First-principles data

amorphous HfO2 with 6.7×10¹⁴ OH/cm², reaction [C7H17NO2Si]H* + Hf(NMe2)4 → [C7H17NO2Si]Hf(NMe2)3* + HNMe2 (Hf(NMe2)4 = tetrakis(dimethylamido)hafnium) at a full inhibitor layer of (3-aminopropyl)triethoxysilane (bound by APTES + H* → SiC7H18NO2* + C2H6O; 1.7 per nm²), 1.19 nm² surface unit cell, gas-phase pressure of 10 Pa by transition-state theory on HSE06-D3(BJ)//r2SCAN+rVV10 (remark: not checked against measurements; one patch of a glass that a learned potential made; with estimated vibrations) → log10 of the net rate per site in s⁻¹, ignoring competing reactions (150 °C) -1.5, log10 of the net rate per site in s⁻¹, ignoring competing reactions (250 °C) -2.5, log10 of the net rate per site in s⁻¹, ignoring competing reactions (350 °C) -3.3
bare W(110) slab, reaction C4H11O3Si* + H2 → Si(nBu)(OH)3 + H* at a full inhibitor layer of butyltrihydroxysilane (bound by Si(nBu)(OH)3 → SiC4H11O3* + ½ H2; 5.4 per nm²), 1.48 nm² surface unit cell, gas-phase pressure of 10 Pa by transition-state theory on optB88-vdW//r2SCAN+rVV10 (remark: r2SCAN+rVV10 missed its lab check on layers' densities and losses; a higher saddle may lie on the way; may be too slow, as its settled product isn't used) → log10 of the net rate per site in s⁻¹, ignoring competing reactions (150 °C) -18.5, log10 of the net rate per site in s⁻¹, ignoring competing reactions (250 °C) -12.9, log10 of the net rate per site in s⁻¹, ignoring competing reactions (350 °C) -10.2, log10 of the net rate per site in s⁻¹, ignoring competing reactions (450 °C) -8.4
amorphous SiO2 with 4.1×10¹⁴ OH/cm², reaction O-H* + MoCl5 → O-MoCl4* + HCl at a full inhibitor layer of (dimethylamino)dimethyl(3,3,3-trifluoropropyl)silane (bound by SiMe2(C2H4CF3)(NMe2) + H* → SiC5H10F3* + C2H7N; 2.1 per nm²), 1.45 nm² surface unit cell, gas-phase pressure of 10 Pa by transition-state theory on rev-vdW-DF2//r2SCAN+rVV10 (remark: not checked against measurements; an unconfirmed saddle; one patch of a glass that a learned potential made; the slab has a lower form; with estimated vibrations) → log10 of the net rate per site in s⁻¹, ignoring competing reactions (250 °C) -7.6, log10 of the net rate per site in s⁻¹, ignoring competing reactions (400 °C) -6.0, log10 of the net rate per site in s⁻¹, ignoring competing reactions (550 °C) -5.0
TiN(100) (clean surface), reaction C2F3O2* → CF3* + CO2 at a full inhibitor layer of CF3COOH (bound by CF3COOH → C2O2F3* + ½ H2; 5.6 per nm²), simulation cell cross-section 1.78 nm² by transition-state theory on r2SCAN+rVV10 (remark: this method missed its lab check on layers' densities and losses; a higher saddle may lie on the way; faster ways of decomposing weren't searched; the loss may only thin the layer; with estimated vibrations) → log10 of the net rate per site in s⁻¹, ignoring competing reactions (150 °C) -22.3, log10 of the net rate per site in s⁻¹, ignoring competing reactions (250 °C) -15.5, log10 of the net rate per site in s⁻¹, ignoring competing reactions (350 °C) -10.9, log10 of the net rate per site in s⁻¹, ignoring competing reactions (450 °C) -7.5
bare Cu(111) slab, reaction [C4H3S]* + HfCp(NMe2)3 → NMe2* + [C4H3S]Hf(C5H5)(NMe2)2* (HfCp(NMe2)3 = (cyclopentadienyl)tris(dimethylamido)hafnium) at a full inhibitor layer of thiophene (bound by thiophene → C4H3S* + ½ H2; 4.7 per nm²), 1.48 nm² surface unit cell, gas-phase pressure of 10 Pa by transition-state theory on r2SCAN+rVV10 (remark: not checked against measurements; a structure isn't fully relaxed; from a constrained structure, not a true saddle; the final products' energy is unknown; with estimated vibrations) → log10 of the net rate per site in s⁻¹, ignoring competing reactions (150 °C) -42.5, log10 of the net rate per site in s⁻¹, ignoring competing reactions (250 °C) -34.9, log10 of the net rate per site in s⁻¹, ignoring competing reactions (350 °C) -29.7
bare Ru(0001) slab, reaction Hf(NMe2)4 → C8H23HfN4* + H* (by C-H scission; Hf(NMe2)4 = tetrakis(dimethylamido)hafnium) at a full inhibitor layer of diethyl disulfide (bound by Et2S2 → 2 C2H5S*; 2.5 per nm²), less one molecule per cell,, 1.57 nm² surface unit cell, gas-phase pressure of 10 Pa by transition-state theory on r2SCAN+rVV10 (remark: not checked against measurements; an unconfirmed saddle; assumes that the H is carried off; no path to this product was searched; with estimated vibrations) → log10 of the net rate per site in s⁻¹, ignoring competing reactions (150 °C) 2.0, log10 of the net rate per site in s⁻¹, ignoring competing reactions (250 °C) 0.3, log10 of the net rate per site in s⁻¹, ignoring competing reactions (350 °C) -0.8